## orthorhombic TiBaO3, sulfur replacing oxygen (S_{O}) (next to 2 Ti), 1 of 24 replaced
DD-r2SCANH results
calculated widest band gap in the vicinity of the Fermi level: 4.006 eV
calculated gap between the highest occupied and lowest unoccupied levels: 4.006 eV
measured: TiBaO3 (P4mm): band gap = 3.3 eV (n-type)

## CoLa2Ba (P-3m1, trigonal)
PET-OMat-S (machine-learned potential) results
C44: 10.23 GPa
ν_H: 0.279
longitudinal wave velocity of the polycrystalline aggregate: 2.463 km s⁻¹
polycrystalline transverse sound velocity: 1.363 km s⁻¹
Θ_D (elastic): 135.1 K